First-principles data

A defect pair of silicon on the indium site and zinc on the indium site in bixbyite In2O3 (Ia-3) (charge +1, spin 1/2, on the In site with 6 O at a mean 2.19 Å and the In site with 6 O at a mean 2.19 Å, about C1 symmetry, nucleus: In with 5 O at 2.09 to 2.19 Å, 4.31 Å from the atom with the most spin) was studied in PBEsol on HSE06 geometries (remark: a lower, rearranged state exists), where its CQ(¹¹⁵In) equals 268 MHz and its Voronoi spin population of the atom equals 0.000 electrons.